At the DFT-PBEsol level, an Ir_Mo center in alpha-MoSi₂ (remark: not checked against measurements) shows a change in formation energy at a hydrostatic volume change of -1.5% of -9 meV, a change in formation energy at a hydrostatic volume change of +1.5% of 7 meV, a change in formation energy at -2% biaxial strain in the (001) plane of 46 meV, a change in formation energy at +2% biaxial strain in the (001) plane of -100 meV, a change in formation energy at -1% strain under uniaxial stress along [100] of -5 meV and a change in formation energy at +1% strain under uniaxial stress along [100] of -33 meV.

At the DFT-r2SCAN level, an isolated 0.8 nm thick (0001) slab of MoP [P6̄m2] (5 atomic layers, both faces Mo-terminated) (remark: this method missed its lab check on elements' work functions; magnetic here, unlike the bulk, perhaps spuriously) shows a work function of 4.19 eV.